With GGA-PBEsol, we obtain for neutral interstitial titanium in Ti$_3$GaC (Cmmm) (30-atom cell) (remark: doubtful: the average over energy may be far from the value at the Fermi level itself, and can even change the other way) a density of states within about 0.4 eV of the Fermi level of 0.688 states/eV per atom.
Calculations on a (100) slab of Ba$_2$CdB$_2$O$_6$ (about 8 Å thick, with Pb for the outermost Ba) with EV93 yield an ionization potential of 4.87 eV.